Simulation summary

We ran DD-PBE0 on H_O (one H on an O site) in amorphous In-Hf-Zn oxide with In:Hf:Zn = 3:1:2 (sample of 12 electron-trapping sites, Fermi energy at the conduction band edge) (remark: a learned potential made the glass; not checked against measurements) and found that its sites stable in the +1 charge state, as a share of all sites is 58 % and its sites stable in the -1 charge state, as a share of all sites is 42 %.

We ran HSE on hydrogen interstitial defect in a-In-Nb-O, In/Nb = 5/1 (sample of 12 electron-trapping sites, Fermi energy at the conduction band edge) (remark: a learned potential made the glass; not checked against measurements; single trapped electrons weren't searched, and may be lower in hybrids) and found that its sites stable in the +1 charge state, as a share of all sites is 100 %.

We ran HSE06 (relaxed in HSE06) on H_i defect in amorphous In-Ga-Mg oxide, cation ratio In:Ga:Mg = 1:1:1 (sample of 16 electron-trapping sites, Fermi energy at the conduction band edge) (remark: a learned potential made the glass; not checked against measurements) and found that its sites stable in the +1 charge state, as a share of all sites is 94 % and its sites stable in the -1 charge state, as a share of all sites is 6 %.